First-principles data

Li3Au8 (C2/m, No. 12) by DFT-PBEsol → average volume per atom 16.0 A^3/atom
LaNiRhSn2 (P4/nmm) by DFT-PBEsol → density of states within about 0.4 eV of the Fermi energy 0.560 states/eV per atom